Calculated properties

According to HSE06, RbMgBiCl6 (P312) has a theoretical band gap of 4.97 eV.
At the r2SCAN level, trigonal ZrVCSi (P-3m1, trigonal) shows a mean atomic volume of 13.7 Å³/atom.
At the LDA level, tetragonal CoNiCu$_2$ (I-4m2, tetragonal) shows a net magnetization of 0.54 μ_B/atom.
According to optB86b-vdW, rhombohedral Ti$_3$Si$_4$C$_7$ (R3m, rhombohedral) (remark: doubtful) has an average electron effective mass of 0.78 m_e.
According to PBEsol, monoclinic NaLiH$_4$O$_2$BrI (Pm, monoclinic) has a theoretical lowest direct bandgap of 3.808 eV.
At the PBEsol level, CoPdNi2 (R3m) (+2.4% biaxial strain in the (0001) plane) shows a softest optical mode frequency at q = 0 (negative if unstable) of 83.23 cm⁻¹.
According to PBEsol, triclinic AcAg$_2$BSe$_3$S (P1, triclinic) has a formation enthalpy of -0.76 eV atom⁻¹.
At the r2SCAN+D3(BJ)-ATM level, rhombohedral TlGaF$_6$ (R-3, rhombohedral) shows a mean atomic volume of 13.1 Å³/atom.
At the PBEsol level, Pb3ZnSTe3 (Amm2) (remark: doubtful) shows a one-third of the trace of the high-frequency dielectric tensor of 17.85, a mean κ$_{lat}$ (T = 300 K) of 0.872 W/m-K, an orientation-averaged phonon thermal conductivity at 300 K for isotopically pure material of 0.877 W/m-K and a directionally averaged long-wavelength refractive index of 4.225.
According to PBEsol, CsRbLi2Zn2O4 (C222) has a v$_t$ (polycrystal) of 2.292 km s⁻¹ and an elastic-constant Debye temperature T$_D$ of 313.4 K.
According to AM05, tetragonal Y$_4$Au$_3$Zn (P4/mmm, tetragonal) has a DOS near E$_F$ (about ±0.2 eV) of 0.651 states/eV per atom.
At the MACE-MPA-0 (machine-learned potential) level, Hg3S2Se (Immm) shows a formation enthalpy of 0.00 eV atom⁻¹.
At the PBEsol level, MgGeN2 (R3m) shows a G$_{VRH}$ of 69.65 GPa, a Hill-averaged Young's modulus of 178.9 GPa, an elastic stiffness constant C$_{11}$ of 260.3 GPa, an elastic stiffness constant C$_{12}$ of 93.20 GPa and an elastic stiffness constant C$_{13}$ of 58.98 GPa.
At the revPBE0 level, rhombohedral ordered W$_{0.5}$Mo$_{0.5}$O$_3$ (R3m, rhombohedral) shows a softest optical mode frequency at q = 0 (negative if unstable) of 43.61 cm⁻¹.
According to r2SCAN+SOC, tetragonal Nb$_3$W$_2$Al (P4/mmm, tetragonal) has a mean atomic volume of 16.9 Å³/atom.
According to LDA, orthorhombic Mg$_2$Ge (dimagnesium germanide) (Pnma, orthorhombic) has a DOS near E$_F$ (about ±0.4 eV) of 0.219 states/eV per atom.
At the SevenNet-l3i5 (machine-learned potential) level, tetragonal ordered ZnSn$_{0.5}$Ge$_{0.5}$Bi$_2$ (I-4, tetragonal) shows a G$_{VRH}$ of 3.95 GPa, a Hill-averaged Young's modulus of 11.42 GPa, an elastic stiffness constant C$_{11}$ of 40.38 GPa, an elastic stiffness constant C$_{12}$ of 32.50 GPa, an elastic stiffness constant C$_{13}$ of 33.33 GPa and an elastic stiffness constant C$_{33}$ of 44.00 GPa.
According to LDA, monoclinic Mg$_2$HgTe$_3$ (Cc, monoclinic) (remark: doubtful: it includes the strain energy of another functional's geometry) has a formation enthalpy of -0.59 eV atom⁻¹.
At the PET-OMAD-S (machine-learned potential) level, Zr3Pt4Sb4 (I-42m) shows a softest optical mode frequency at q = 0 (negative if unstable) of 75.65 cm⁻¹, a mean κ$_{lat}$ (T = 300 K) of 6.437 W/m-K, a basal-plane (⊥ c) lattice thermal conductivity at T = 300 K of 6.678 W/m-K, a κ$_{ph}$ ∥ c at 300 K of 5.956 W/m-K and an orientation-averaged phonon thermal conductivity at 300 K for isotopically pure material of 6.492 W/m-K.
According to r2SCAN, BaCaAu2P2 (P-3m1) has a mean atomic volume of 23.1 Å³/atom.
According to PBEsol, orthorhombic ordered SrRu$_2$Si$_{1.5}$Ge$_{0.5}$ (Amm2, orthorhombic) has a DOS near E$_F$ (about ±0.2 eV) of 0.398 states/eV per atom.
According to HSE06+D3, orthorhombic BSeF (Amm2, orthorhombic) has a theoretical band gap of 3.18 eV.
At the PBEsol level, tetragonal LaAg$_4$Ga$_2$ (I4/mmm, tetragonal) shows a bulk modulus K of 91 GPa.
At the Stillinger-Weber (force field) level, tetragonal ordered Cd$_{0.5}$Hg$_{0.5}$S (I-42d, tetragonal) (+1.5% biaxial strain in the (100) plane, other dimensions held) shows a softest optical mode frequency at q = 0 (negative if unstable) of 87.81 cm⁻¹.
According to r2SCAN, tetragonal BaZrPt (P4/nmm, tetragonal) has a ρ(300 K) of 40.4 uOhm cm.
At the LDA level, scheelite-type calcium molybdenum oxide (I4$_1$/a, tetragonal) (+3% biaxial strain in the (110) plane, other dimensions held) shows a strain energy E$_s$ of 13.48 meV atom⁻¹ and a mean in-plane stress σ$_∥$ (positive = tensile) of 5.417 GPa.
At the r2SCAN+SOC level, orthorhombic Nb$_2$Ti$_2$CN$_2$ (Imm2, orthorhombic) shows a mean atomic volume of 11.6 Å³/atom.
At the r2SCAN level, triclinic ZnGeO$_3$ (zinc metagermanate) (P-1, triclinic) shows a mean atomic volume of 13.6 Å³/atom.
According to WC, tetragonal Fe$_2$P (diiron phosphide) (I4/mcm, tetragonal) (remark: doubtful: it includes the strain energy of another functional's geometry) has a formation enthalpy of -0.32 eV atom⁻¹. As measured, Fe2P (P-62m) has a formation enthalpy of -38.5 kcal/mol (298 K).
At the PBEsol level, tetragonal Al$_2$CTe (P-4m2, tetragonal) shows an elastic-constant Debye temperature T$_D$ of 378.4 K.
At the r2SCAN level, rhombohedral LaCo$_2$Ga (R-3m, rhombohedral) shows a formation enthalpy of -0.26 eV atom⁻¹.
According to r2SCAN, tetragonal AgAuSb (P4/nmm, tetragonal) has a DOS near E$_F$ (about ±0.4 eV) of 0.296 states/eV per atom and a highest Γ-point phonon frequency of the simulation cell of 154.5 cm⁻¹.